Within r2SCAN+rVV10, Li$_{2}$KF$_{3}$ [P-62m] is found to have a formation energy of -2.99 eV per atom.
Na4Nb3SbO12 [R-3] was studied in a symmetry test for piezoelectricity, where its largest harvesting figure e31,f²/ε equals 0.0 GPa, its hydrostatic piezoelectric coefficient equals 0.0 pC/N, its largest piezoelectric shear coefficient equals 0.0 pC/N and its largest coupling of a shear thickness vibration equals 0.0 %.
SnTl$_{4}$Se$_{3}$ [I4cm] was studied in hybrid DFT (HSE06), where its theoretical band gap equals 0.56 eV.
Within r2SCAN+rVV10, ZnHgTe$_{2}$ [P-4m2] is found to have a net magnetic moment of 0.00 μB per atom.
Within phonons alone in r2SCAN, at 300 K, ThSnPo [I4/mmm] is found to have a mean free path of electrons at 300 K in r2SCAN of 24.0 nm.
CsAuBrCl2 [I4/mmm] was studied in r2SCAN+rVV10, where its theoretical Kane energy of the transition across the least direct gap equals 2.95 eV.
double perovskite cesium sodium scandium chloride was studied in r2SCAN+rVV10 with independent particles and HSE06's gap, where absorption reaches 1 per μm, where its photon energy at which absorption reaches 1 per μm equals 5.66 eV.
Mo$_{2}$ScB$_{4}$ [Immm] was studied in DFT-PBEsol, where its theoretical band gap equals 0.00 eV.